With r2SCAN, we obtain for a Ga atom (with a share of the trapped electrons; neighbours O at 1.90, 1.94 and 1.97 Å; nearest metal Zn at 2.40 Å; 1.92 Å from the defect) at an O vacancy holding one H (charge -1; as H on metal; the missing O was bonded to 2 Ga and 1 Zn; nearest metals Zn at 1.8 Å, Ga at 1.9 Å, Ga at 2.1 Å, Zn at 2.7 Å and Ga at 3.4 Å) in non-crystalline Ga-Zn oxide of metal composition Ga:Zn = 1:2 (remark: not checked against measurements; a learned potential made the glass; metals trap two of the electrons, and in HSE06 such forms are almost never as stable as charge +1; without the cell's charged background, about 0.2 eV higher per unit of positive charge; with the core hole its sign may differ) an initial-state chemical shift of the Ga 1s binding energy from its mean in the defect-free film of -0.05 eV and an initial-state contribution to the Ga 1s binding energy shift, referenced to the same atom with no defect present of -0.53 eV.

Calculations on a Ga atom (bonded to 4 O; 2.44 Å from the defect) at an O vacancy holding two H (charge +2; as one H on metal and a hydroxyl; the missing O was bonded to 2 Ga and 1 Zn; nearest metals Ga at 1.8 Å, Ga at 1.9 Å, Zn at 3.2 Å, Ga at 3.4 Å and Ga at 3.5 Å) in amorphous Ga-Zn oxide (Ga:Zn = 2:1) with r2SCAN (remark: not checked against measurements; a learned potential made the glass; without the cell's charged background, about 0.2 eV higher per unit of positive charge; with the core hole its sign may differ) yield an initial-state chemical shift of the Ga 1s binding energy from its mean in the defect-free film of 0.37 eV and an initial-state contribution to the Ga 1s binding energy shift, referenced to the same atom with no defect present of 0.48 eV.

With r2SCAN, we obtain for a Ga atom (bonded to 5 O; 3.96 Å from the defect) at an O vacancy holding two H (charge +2; as one H on metal and a hydroxyl; the missing O was bonded to 1 In, 1 Ga and 1 Zn; nearest metals Ga at 2.0 Å, In at 2.2 Å, Zn at 2.2 Å, Ga at 3.2 Å and Ga at 3.8 Å) in amorphous oxide with a metal composition of In:Ga:Zn = 1:4:1 (remark: not checked against measurements; a learned potential made the glass; without the cell's charged background, about 0.2 eV higher per unit of positive charge; with the core hole its sign may differ) an initial-state chemical shift of the Ga 1s binding energy from its mean in the defect-free film of -0.40 eV and an initial-state contribution to the Ga 1s binding energy shift, referenced to the same atom with no defect present of 0.12 eV.

Calculations on a Ga atom (bonded to 4 O; 3.29 Å from the defect) at interstitial H (charge -1; as H on metal; nearest metals Ga at 1.6 Å, Zn at 1.8 Å, Ga at 3.1 Å, In at 3.2 Å and Ga at 3.3 Å) in amorphous oxide with a metal composition of In:Ga:Zn = 1:3:2 with r2SCAN (remark: not checked against measurements; a learned potential made the glass; usually not the lowest form at this charge; without the cell's charged background, about 0.2 eV higher per unit of positive charge; with the core hole its sign may differ) yield an initial-state chemical shift of the Ga 1s binding energy from its mean in the defect-free film of -0.25 eV and an initial-state contribution to the Ga 1s binding energy shift, referenced to the same atom with no defect present of -0.09 eV.